Fe₂Pd (space group Immm)
functional: r2SCAN
absolute spin polarisation at the Fermi level: 65 %
energy gain of the FM state over the most stable alternative spin configuration: 10 meV per magnetic atom